First-principles data

According to DD-PBE0 on HSE06 geometries, the F_O–Y_Hf pair in monoclinic HfO₂ (charge +1, spin 1/2, on the O site with 3 Hf at a mean 2.08 Å, about C1 symmetry, nucleus: Y with 6 O at 2.15 to 2.40 Å and 1 F at 2.23 Å, part of the defect, 2.4 Å from the atom with the most spin) (remark: the isotropic part lacks core polarization) has an isotropic part of the ⁸⁹Y hyperfine tensor of 1.05 MHz and an anisotropic ⁸⁹Y hyperfine parameter b (A∥ = a + 2b) of -1.06 MHz.
According to PBEsol on HSE06 geometries, Si on Y's site next to a vacancy of O in cubic Y2O3 (Ia-3) (charge 0, spin 1/2, on the Y site with 6 O at a mean 2.28 Å, about C1 symmetry, nucleus: Y with 5 O at 2.14 to 2.36 Å, 3.83 Å from the atom with the most spin) (remark: this charge is never the stable one; the isotropic part lacks core polarization) has an isotropic part of the ⁸⁹Y hyperfine tensor of -12.7 MHz and an anisotropic ⁸⁹Y hyperfine parameter b (A∥ = a + 2b) of -1.49 MHz.
According to PBEsol on HSE06 geometries, Y on Al's site next to Zr on Al's site in wurtzite AlN (P63mc) (charge -1, spin 1, about Cs symmetry, nucleus: Y with 5 N at 2.18 to 2.87 Å, part of the defect, 2.89 Å from the atom with the most spin) (remark: hardly checked against measurements for such a metal; sensitive to the k-mesh; the orbital term is left out, and may be large; the isotropic part lacks core polarization) has an isotropic part of the ⁸⁹Y hyperfine tensor of -7.67 MHz and an anisotropic ⁸⁹Y hyperfine parameter b (A∥ = a + 2b) of 2.48 MHz.
At the PBEsol on HSE06 geometries level, the F_O–Y_Ge pair in α-quartz GeO₂ (P3₁21, no. 152) (charge +1, spin 1/2, about C1 symmetry, nucleus: Y with 5 O at 2.00 to 2.76 Å and 1 F at 2.19 Å, part of the defect, 2.63 Å from the atom with the most spin) (remark: the isotropic part lacks core polarization) shows an isotropic part of the ⁸⁹Y hyperfine tensor of 3.92 MHz and an anisotropic ⁸⁹Y hyperfine parameter b (A∥ = a + 2b) of 0.05 MHz.
According to r2SCAN on HSE06 geometries, the Al_Hf–Y_Zr pair in ordered Hf₀.₅Zr₀.₅O₂ (Pc, no. 7) (polar orthorhombic phase, Hf and Zr in alternate (001) planes, charge -1, spin 1/2, about C1 symmetry, nucleus: Y with 7 O at 2.13 to 2.45 Å, part of the defect, 2.45 Å from the atom with the most spin) (remark: this charge is never the stable one; the isotropic part lacks core polarization) has an isotropic part of the ⁸⁹Y hyperfine tensor of 0.94 MHz and an anisotropic ⁸⁹Y hyperfine parameter b (A∥ = a + 2b) of -0.49 MHz.
At the r2SCAN on HSE06 geometries level, N on O's site next to Y on Zr's site in monoclinic ZrO2 (P21/c) (charge +1, spin 1/2, on the O site with 3 Zr at a mean 2.09 Å, about C1 symmetry, nucleus: Y with 6 O at 2.17 to 2.32 Å and 1 N at 3.02 Å, part of the defect, 3.02 Å from the atom with the most spin) (remark: the isotropic part lacks core polarization) shows an isotropic part of the ⁸⁹Y hyperfine tensor of 0.08 MHz and an anisotropic ⁸⁹Y hyperfine parameter b (A∥ = a + 2b) of -0.06 MHz.